DFT results

## As2OSeS (C2/m, no. 12)
HSE06+D3 results
ρ: 4.548 g/cm^3
average nearest-neighbor distance ⟨dNN⟩: 2.097 Å
lattice constant a: 10.82 Å
unit-cell parameter b: 3.884 Å
lattice parameter c: 9.826 Å
β (conventional cell): 101.7 degrees

## Zr4C2NO (Cmmm, no. 65)
r2SCAN results
ρ: 6.924 g/cm^3
average nearest-neighbor distance ⟨dNN⟩: 2.297 Å
lattice constant a: 6.593 Å
unit-cell parameter b: 9.280 Å
lattice parameter c: 3.284 Å
average distance between C and its 6 nearest neighbours: 2.325 Å

## Cd2Ge2PBi3 (C2, no. 5)
PBEsol results
ρ: 6.976 g/cm^3
average nearest-neighbor distance ⟨dNN⟩: 2.551 Å
lattice constant a: 13.46 Å
unit-cell parameter b: 6.441 Å
lattice parameter c: 6.241 Å
β (conventional cell): 115.2 degrees

## Ag6ZnO8 (Fm-3m, no. 225)
r2SCAN results
ρ: 5.992 g/cm^3
average nearest-neighbor distance ⟨dNN⟩: 2.075 Å
lattice constant a: 9.767 Å
average distance between Ag and its 4 nearest neighbours: 2.058 Å

## Pb3SeSTe (C2/c, no. 15)
HSE06 results
ρ: 7.890 g/cm^3
average nearest-neighbor distance ⟨dNN⟩: 3.038 Å
lattice constant a: 7.640 Å
unit-cell parameter b: 13.20 Å
lattice parameter c: 7.640 Å
β (conventional cell): 110.0 degrees

## Hf4AlGaN2 (P2/m, no. 10)
r2SCAN results
ρ: 11.27 g/cm^3
average nearest-neighbor distance ⟨dNN⟩: 2.399 Å
average distance between Ga and its 12 nearest neighbours: 3.044 Å
average distance between Al and its 12 nearest neighbours: 3.047 Å

## CeMnFeGe2 (I-4m2, no. 119)
PBEsol results
ρ: 8.079 g/cm^3
average nearest-neighbor distance ⟨dNN⟩: 2.512 Å
average distance between Fe and its 4 nearest neighbours: 2.369 Å
average distance between Mn and its 4 nearest neighbours: 2.369 Å

## Ba4SiGeTe8 (Pm, no. 6)
r2SCAN results
ρ: 5.137 g/cm^3
average nearest-neighbor distance ⟨dNN⟩: 2.821 Å
lattice constant a: 7.684 Å
unit-cell parameter b: 7.691 Å
lattice parameter c: 9.630 Å
β (conventional cell): 108.4 degrees

## MgBePo2 (P-4m2)
HSE06 results
ρ: 6.141 g/cm^3
average nearest-neighbor distance ⟨dNN⟩: 2.646 Å
average distance between Be and its 4 nearest neighbours: 2.580 Å
average distance between Mg and its 4 nearest neighbours: 2.847 Å

## Cu4Zr2Te5S (Cm, no. 8)
r2SCAN results
ρ: 6.249 g/cm^3
average nearest-neighbor distance ⟨dNN⟩: 2.540 Å
lattice constant a: 20.09 Å
unit-cell parameter b: 4.052 Å
lattice parameter c: 7.310 Å
β (conventional cell): 98.75 degrees

## HfTaSi (P4/mbm, no. 127)
r2SCAN results
ρ: 12.53 g/cm^3
average nearest-neighbor distance ⟨dNN⟩: 2.623 Å
lattice constant a: 6.313 Å
lattice parameter c: 5.157 Å
average distance between Hf and its 15 nearest neighbours: 3.091 Å

## BaPb3Ti2Nb2O12 (I4mm, no. 107)
r2SCAN results
ρ: 7.897 g/cm^3
average nearest-neighbor distance ⟨dNN⟩: 2.149 Å
lattice constant a: 5.682 Å
lattice parameter c: 16.05 Å
average distance between Pb and its 12 nearest neighbours: 2.841 Å
average distance between Ba and its 12 nearest neighbours: 2.849 Å